DFT results

## Hf₂TaNbGe₂ [Immm, No. 71], +3% shear strain between [001] and [010]
DFT-LDA results
density of states within about 0.2 eV of the Fermi energy: 0.452 states/eV per atom
E_strain: 3.811 meV atom⁻¹
shear stress: 2.323 GPa

## Mg₃Hf₄Zr₂ [P1̄, No. 2], at 4 GPa
GGA-PBEsol results
density of states within about 0.2 eV of the Fermi energy: 0.606 states/eV per atom